Calculated properties

La3Sb5O12 (I-43m), Sn on Sb's site by the study of a defect (r2SCAN, against HSE06's band edges) => defect's formation energy in mid-gap, under the growth that favours it 1.02 eV, defect's formation energy in mid-gap on its cheapest site, under the growth that favours it 0.93 eV
SiO2 (Cm), As on Si's site by the study of a defect (r2SCAN, against HSE06's band edges) => defect's formation energy in mid-gap, under the growth that favours it 1.81 eV
Bi3SbTe6 (R-3m), N interstitial (N(i)) by the study of a defect (r2SCAN+rVV10, against HSE06's band edges) => defect's formation energy in mid-gap, under the growth that favours it 3.41 eV, interstitial's formation energy in mid-gap, from its element 2.38 eV
ordered Cd0.875Zn0.125Te (F-43m), Cu dopant on a Zn site (Cu(Zn)) by the study of a defect (r2SCAN+rVV10, against HSE06's band edges) => defect's formation energy in mid-gap, under the growth that favours it 0.16 eV, defect's formation energy in mid-gap on its cheapest site, under the growth that favours it 0.16 eV